DFT results

Formula & System & Functional & Remark & Result \\
\hline
OH-covered a-InGaZnO₄ with 6.9 OH sites per nm² & reaction O-H* + InMe2(dmp) → O-InMe(dmp)* + CH4 (first ligand exchange; dmp = 3-dimethylaminopropyl), computational cell spanning 1.16 nm^2 & r²SCAN+rVV10 & one patch of a glass that a learned potential made & new In-O bond length in the product 2.16 angstrom \\
atomic P overlayer on Al/Cu-terminated η2-CuAl(001) (b < c < a setting) & periodic surface cell of 1.23 square nanometres & rev-vdW-DF2 & the surface itself rearranges; lies above a mixture of thinner and denser layers in rev-vdW-DF2; may be far too high, as forms that rebuild the surface were set aside & Φ at 12.2 adsorbates per nm² 5.17 eV; q_Bader per adsorbate (average, 12.2 nm⁻²) -0.76 e \\
bare amorphous Al2O3 & one impact of a neutral 25 eV Ar atom, incident along the normal, on a line that passes 0.79 Å from O 0.6 Å below the top and 0.88 Å from Al 1.2 Å below the top, slab at 0 K & r²SCAN molecular dynamics & not checked against measurements; one trajectory, not a mean; a learned potential made the glass & kinetic energy of the reflected argon atom 1.69 eV; retained energy fraction of reflected Ar 6.8 %; polar exit angle θ_f of scattered Ar, measured from the normal 52 deg; scattering angle of reflected Ar relative to the incident direction 128 deg \\
monoclinic HfO₂(010) between platinum(111) electrodes & interstitial N (1.2 Å outside the electrode's outer plane; nearest its centre are N at 0.0 Å, Pt at 2.0 Å and Pt at 2.0 Å) in a stack & PBEsol on r²SCAN geometries & atoms' shifts narrowly missed their lab check; one small model of the interface & defect-induced initial-state O 1s core-level shift for one atom 3.9 Å from the defect center 0.03 eV \\
α-cristobalite SiO₂(101) slab bearing 4.9 single silanols (≡Si-OH) per square nanometer of surface & band of the symmetric Si-C stretch of CH3 bonded to Si (mixed with the symmetric Si-O stretch of O bonded to two Si; motion of the slab's own bonds; one mode per cell) at the reacting site after the step O-H* + SiMe3Cl → O-SiMe2Cl* + CH4, slab model with a cell area of 1.6 nm² & r²SCAN+rVV10 & the product may have lower forms; less sure, as it couples to atoms that were held & participation of the named motion in the band 47 % \\
CH₄* → CH₃* + H* on Al/Ir-terminated IrAl(110) with 7.8 CH₃/nm² preadsorbed & periodic surface cell of 1.02 square nanometres & harmonic transition-state theory on r²SCAN+rVV10//rev-vdW-DF2 & the same calculation in rev-vdW-DF2 missed its lab check on clean surfaces' barriers; the barrier may be too high, as the path starts above the reactants' lowest state & log10(k_1/s⁻¹), forward step, T = 200 °C -6.4; log10(k_1/s⁻¹), forward step, T = 300 °C -3.7; log10(k_1/s⁻¹), forward step, T = 400 °C -1.8; log10(k_rev/s⁻¹) at 300 °C, per site at unit coverages 7.4; log10 of the reactive uptake coefficient at 300 °C, excluding site blocking by the layer -15.2 \\
a 3-atom Au cluster on bare InP(110) & lowest form found, unreacted with the surface & DFT (PBEsol) & the same calculation in r2SCAN+rVV10 missed its lab check; the program warned about an electronic state & energy gain per atom on clustering of isolated adatoms (positive if clustering is favorable) 0.59 eV; adatom detachment energy (one atom, final state an isolated adatom) 0.62 eV \\
interstitial H in amorphous In-Ga-Zn oxide (In:Ga:Zn = 2:2:1) & 168-atom sample no. 8 & r²SCAN + transition-state theory & a learned potential made the glass; the activation energy is too high, to judge by measurements & log D (base 10, D in cm²/s) for the +1 charge state at 100 °C -15.2; log D (base 10, D in cm²/s) for the +1 charge state at 200 °C -12.3; log D (base 10, D in cm²/s) for the +1 charge state at 300 °C -10.5; log D (base 10, D in cm²/s) for the +1 charge state at 400 °C -9.2 \\